At the r2SCAN level, tetragonal SrPt₄Ga₂ (space group P4₂/mnm, #136) shows a N(EF) including spin-orbit coupling of 0.39 per eV per atom. According to r2SCAN, monoclinic Y₈IrCu₂ (space group C2/m, #12) has a N(EF) including spin-orbit coupling of 0.65 per eV per atom and a cohesive energy including spin-orbit coupling of 4.53 eV atom⁻¹. At the r2SCAN level, tetragonal La₂RuIrB₂N₂ (space group P4̄m2, #115) shows a N(EF) including spin-orbit coupling of 0.31 per eV per atom and a cohesive energy including spin-orbit coupling of 6.40 eV atom⁻¹. At the r2SCAN level, hexagonal U₃TiGe₅ (space group P6₃/mcm, #193) shows a N(EF) including spin-orbit coupling of 1.03 per eV per atom.